DFT results

formula	case	theory	remark	log10 of the net rate per site in s⁻¹, ignoring competing reactions (250 °C)	log10 of the net rate per site in s⁻¹, ignoring competing reactions (400 °C)	log10 of the net rate per site in s⁻¹, ignoring competing reactions (550 °C)
amorphous SiO₂ dried to 1.4 free OH per nm², with strained Si atoms exposed	reaction MoO2Cl2 → MoO2Cl2* (in which the surface's O-Si bond parts) at a full inhibitor layer of aniline (bound by aniline → C6H6N* + H*; 1.4 per nm²), 1.45 nm² surface unit cell, gas-phase pressure of 10 Pa	transition-state theory on r2SCAN+rVV10	not checked against measurements; one patch of a glass that a learned potential made; the product can fall back, so it assumes a further step that takes 1 s; the slab has a lower form; with estimated vibrations	-3.3	-5.8	-7.3